DFT results

[PBEsol on r²SCAN+rVV10 geometries] slab model of the orthorhombic Pca21 ZrO2 (100) surface (free-standing, 6 cation layers), neodymium substituted for zirconium in the outermost cation layer, 2 Nd and 1 oxygen vacancy per 51 Å² (1×2) cell, bare surfaces, polar axis along c (remark: not checked against measurements; the doped film is only metastable): energy of solution of Nd from hexagonal Nd2O3, releasing monoclinic ZrO2 = -0.166 eV per Nd, Δ(E_vac,near − E_vac,far) on doping (faces near to and far from the dopants) = -1.50 eV